1. La₆O₁₂Rh in R3̄, no. 148: r2SCAN 2p orbital population per O atom (occupied states) 4.7, normalized first moment of the occupied O 2p projected density of states about the VBM -1.43 eV
2. MoRh₂V in Cmmm, no. 65: r2SCAN 3d orbital population per V atom (occupied states) 3.8, centre of gravity of the occupied V 3d states with respect to the Fermi energy -1.79 eV, 4d orbital population per Mo atom (occupied states) 5.2, centre of gravity of the occupied Mo 4d states with respect to the Fermi energy -2.76 eV, 4d orbital population per Rh atom (occupied states) 8.2, centre of gravity of the occupied Rh 4d states with respect to the Fermi energy -3.16 eV
3. BaF₈Li₂Np in C2, no. 5: r2SCAN+U 5p orbital population per Ba atom (occupied states) 5.9, normalized first moment of the occupied Ba 5p projected density of states about the VBM -10.03 eV, 6d orbital population per Np atom (occupied states) 1.2, normalized first moment of the occupied Np 6d projected density of states about the VBM -4.23 eV, 5f orbital population per Np atom (occupied states) 3.5, normalized first moment of the occupied Np 5f projected density of states about the VBM -0.84 eV
4. AuLaS₃Sr in Cmcm, no. 63: r2SCAN 5d orbital population per La atom (occupied states) 1.9, 4f orbital population per La atom (occupied states) 0.2, normalized first moment of the occupied La 4f projected density of states about the VBM -1.37 eV, 5d orbital population per Au atom (occupied states) 9.6, normalized first moment of the occupied Au 5d projected density of states about the VBM -3.58 eV, 3p orbital population per S atom (occupied states) 4.9
5. GePt₂Zr in Cmcm, no. 63: r2SCAN 4p orbital population per Ge atom (occupied states) 3.0, centre of gravity of the occupied Ge 4p states with respect to the Fermi energy -4.72 eV
6. S₂Y₄Zn in Cmcm, no. 63: r2SCAN 4d orbital population per Y atom (occupied states) 2.2, centre of gravity of the occupied Y 4d states with respect to the Fermi energy -2.26 eV, 3d orbital population per Zn atom (occupied states) 9.9, centre of gravity of the occupied Zn 3d states with respect to the Fermi energy -7.07 eV, 3p orbital population per S atom (occupied states) 4.6, centre of gravity of the occupied S 3p states with respect to the Fermi energy -5.21 eV
7. CdCs₂HP in P2₁/m, no. 11: r2SCAN+rVV10 1s orbital population per H atom (occupied states) 1.6, normalized first moment of the occupied H 1s projected density of states about the VBM -3.00 eV
8. Ga₅NpPt in P4/mmm, no. 123: r2SCAN 4s orbital population per Ga atom (occupied states) 1.0, centre of gravity of the occupied Ga 4s states with respect to the Fermi energy -6.55 eV, 4p orbital population per Ga atom (occupied states) 1.9, centre of gravity of the occupied Ga 4p states with respect to the Fermi energy -3.69 eV
9. As₂RhSi₃ in P1, no. 1: r2SCAN 4p orbital population per As atom (occupied states) 3.5, normalized first moment of the occupied As 4p projected density of states about the VBM -3.51 eV
10. Br₂CrO₂V in Pmm2, no. 25: r2SCAN+U+rVV10 4p orbital population per Br atom (occupied states) 5.3, normalized first moment of the occupied Br 4p projected density of states about the VBM -2.77 eV
11. Fe₅Sn in P3̄m1, no. 164: r2SCAN 3d orbital population per Fe atom (occupied states) 6.8, centre of gravity of the occupied Fe 3d states with respect to the Fermi energy -2.61 eV, 5s orbital population per Sn atom (occupied states) 1.4, centre of gravity of the occupied Sn 5s states with respect to the Fermi energy -8.86 eV, 5p orbital population per Sn atom (occupied states) 3.4, centre of gravity of the occupied Sn 5p states with respect to the Fermi energy -4.30 eV
12. FeMg₁₄O₁₆V in Pmmm, no. 47: r2SCAN+U 3d orbital population per Fe atom (occupied states) 6.2, normalized first moment of the occupied Fe 3d projected density of states about the VBM -4.10 eV, 3d orbital population per V atom (occupied states) 3.6, normalized first moment of the occupied V 3d projected density of states about the VBM -1.10 eV, 2p orbital population per O atom (occupied states) 5.5, normalized first moment of the occupied O 2p projected density of states about the VBM -4.86 eV
13. Ac₂AuIrO₈ in P1̄, no. 2: r2SCAN 5d orbital population per Au atom (occupied states) 8.7, normalized first moment of the occupied Au 5d projected density of states about the VBM -4.31 eV, 6d orbital population per Ac atom (occupied states) 1.0, normalized first moment of the occupied Ac 6d projected density of states about the VBM -3.34 eV, 5f orbital population per Ac atom (occupied states) 0.4, normalized first moment of the occupied Ac 5f projected density of states about the VBM -2.82 eV
14. Ga₂Ge₂O₇ in C2/m, no. 12: r2SCAN 4p orbital population per Ge atom (occupied states) 0.9, normalized first moment of the occupied Ge 4p projected density of states about the VBM -4.11 eV, 2p orbital population per O atom (occupied states) 5.0, normalized first moment of the occupied O 2p projected density of states about the VBM -2.38 eV
15. Pb3Ho2Sn3S12 in Pmc21: r2SCAN 6s orbital population per Pb atom (occupied states) 2.0, normalized first moment of the occupied Pb 6s projected density of states about the VBM -6.77 eV, 6p orbital population per Pb atom (occupied states) 1.4, 5d orbital population per Ho atom (occupied states) 1.8, 5s orbital population per Sn atom (occupied states) 1.2, normalized first moment of the occupied Sn 5s projected density of states about the VBM -7.96 eV
16. BaGaO₅Pa in C2/c, no. 15: r2SCAN 5p orbital population per Ba atom (occupied states) 5.9, normalized first moment of the occupied Ba 5p projected density of states about the VBM -10.24 eV, 4s orbital population per Ga atom (occupied states) 0.5, normalized first moment of the occupied Ga 4s projected density of states about the VBM -5.23 eV, 4p orbital population per Ga atom (occupied states) 0.8, normalized first moment of the occupied Ga 4p projected density of states about the VBM -2.75 eV